1. rhombohedral HgB2GeO6 [R-3, no. 148]: mBJ calculated smallest direct gap 4.050 eV
2. tetragonal Sc2FeAl4Ga2 [I4/mmm, no. 139]: DFT-LDA E_form -0.51 eV/atom
3. Ga4Al2N5P [Cm]: PET-OMAD-S (machine-learned potential) E_form -0.66 eV/atom
4. monoclinic Hf4Pt2In5 [P2/m, no. 10]: PET-OMAD-S (machine-learned potential) (remark: without LO-TO splitting) top zone-centre optical mode 179 cm⁻¹
5. rhombohedral LiNi5 [R32, no. 155]: r2SCAN meta-GGA E_form 0.04 eV/atom
6. Ta4VFe5 [P4/mmm]: DFT (PBEsol) net magnetization 0.44 μ_B/atom
7. orthorhombic GdCoGe3 [Cmmm, no. 65]: DFT (PBEsol) E_form -0.61 eV/atom
8. monoclinic Pd2PSb2Cl [P21, no. 4]: MS2 D(E) averaged from about 0.4 eV below to about 0.4 eV above EF 0.297 states/eV per atom
9. monoclinic C6F4Br2 [P21/c, no. 14], on the lattice of C6F4I2: DD-r2SCANH calculated band gap 6.51 eV
10. ZnCuAl4O8 [F-43m], at 2 GPa: r2SCAN meta-GGA atomic volume 9.3 A^3/atom
11. rhombohedral InPbSb [R3m, no. 160]: PET-OMAD-S (machine-learned potential) lowest optical phonon frequency at Γ (imaginary shown as negative) 35.52 cm⁻¹
12. tetragonal SrAg4Ge3 [P4/mmm, no. 123]: DFT (PBEsol) D(E) averaged from about 0.2 eV below to about 0.2 eV above EF 0.364 states/eV per atom